Computed values

DFT (PBEsol) run on FeWSe4 [P2/c] finished: Fe-site bond length averaged over the 6 nearest neighbours = 2.342 Å